Simulation summary

formula	space group	system	functional	remark	spin density integrated over the atom's Voronoi cell [electrons]
polar orthorhombic HfO₂	Pca2₁	vacancy–Si defect pair (Va_O–Si_Hf), charge -1, spin 1/2, on the O site with 3 Hf at a mean 2.10 Å, about C1 symmetry, nucleus: Si with 2 O at 1.74 to 1.75 Å, part of the defect and with the most spin	DD-PBE0 on HSE06 geometries	the electron may be partly the host's own	0.490
4H-SiC	P6₃mc	Ti–F defect pair (Ti_Si–F_C), 4H polytype, charge 0, spin 1/2, on the hexagonal site of Si and the quasi-cubic site of C, about Cs symmetry, nucleus: Si with 4 C at 1.86 to 1.91 Å, 3.09 Å from the atom with the most spin, mean of 2 alike	PBEsol on HSE06 geometries	-	0.013